Calculated properties

[rev-vdW-DF2] MeCpPtMe3/Ni(111) (clean surface), intact molecule, surface coverage 1.20 nm^-2 (remark: partly dissociated, with a bond stretched by over 18%): shortest adsorbate–surface Pt–Ni distance = 2.47 angstrom